Calculated properties

| formula | case | theory | remark | result |
|---|---|---|---|---|
| the reaction TiCl2* → TiCl* + Cl* on N/Ti-terminated TiN(100) | - | rev-vdW-DF2 | this method missed its lab check; the saddle has no imaginary mode on a rigid slab | forward activation barrier from the adsorbed reactant 1.65 eV |
| m-HfO2 (-111) slab in vacuum (P21/c, 5 cation layers) | in-plane lattice: relaxed, reference area: as cut, surfaces: bare | r2SCAN+rVV10 | not checked against measurements | mean bond length of surface oxygen with 2 cation neighbours 1.97 Å; average q_Bader of surface O bound to 2 cations -1.21 e; mean bond length of surface oxygen with 3 cation neighbours 2.12 Å; average q_Bader of surface O bound to 3 cations -1.32 e; mean bond length of surface oxygen with 4 cation neighbours 2.17 Å; average q_Bader of surface O bound to 4 cations -1.35 e |
| a-In-Zn-O (cation ratio In:Zn = 1:2) | In atom (bonded to 5 O; 3.71 Å from the defect) at an O vacancy holding one H (charge +1; as H on metal; the missing O was bonded to 2 In and 2 Zn; nearest metals Zn at 2.0 Å, Zn at 2.1 Å, In at 2.1 Å, In at 2.4 Å and Zn at 3.4 Å) | r2SCAN meta-GGA | not checked against measurements; a learned potential made the glass; without the cell's charged background, about 0.2 eV higher per unit of positive charge; with the core hole its sign may differ | initial-state indium 1s core-electron binding energy minus its mean value in the film without defects 0.16 eV; ΔEB(In 1s, initial state) with respect to the same site in the defect-free cell 0.01 eV |
| fragmentation of adsorbed SiH3SiH2 into SiH3 and SiH2 adspecies on Si-terminated CoSi2(111) | - | harmonic transition-state theory on optB88-vdW//rev-vdW-DF2 | the same calculation in rev-vdW-DF2 missed its lab check on barriers; a bond is so stretched that an adsorbate may be little more than its pieces; no saddle was found on the path | log10 of the forward rate constant in s⁻¹ at 200 °C 12.9; log10 of the forward rate constant in s⁻¹ at 300 °C 13.0; log10 of the forward rate constant in s⁻¹ at 400 °C 13.1 |